| compound | case | theory | remark | ²⁷Al isotropic hyperfine coupling constant [MHz] | ²⁷Al anisotropic hyperfine constant b (A∥ = a + 2b) [MHz] |
|---|---|---|---|---|---|
| w-AlN | Y-vacancy pair (YAl–VAl), charge -1, spin 1, about Cs symmetry, nucleus: Al with 4 N at 1.86 to 1.89 Å, 1.86 Å from the atom with the most spin, mean of 2 alike | HSE06 | the isotropic part lacks core polarization | -14.1 | 0.44 |